Crystal	Space group	Case	Method	Result
PbSnSTe(010) slab	Cm	8.6-Å-thick slab	r2SCAN+rVV10	calculated E_g (direct) 1.161 eV
titanium molybdenum silicide Ti₂Mo₃Si₄	P2₁/c	In replacing Si (In_Si) (next to 4 Mo, 1 Si and 4 Ti), substituted fraction x = 1/16	HSE06	substitution energy 2.2 eV